First-principles data

rev-vdW-DF2 predicts that C$_{2}$H$_{5}$(ads) → CH$_{3}$(ads) + CH$_{2}$(ads) on Mo(110) (remark: this method missed its lab check) has an activation barrier from the adsorbed reactant of 1.25 eV.